Q: What does optB88-vdW//rev-vdW-DF2 give for SiH$_{4}$* → SiH$_{3}$* + H* on Mo(111) (remark: not checked against measurements)?
A: The ΔE$_{rxn}$ (species adsorbed separately) is -1.62 eV.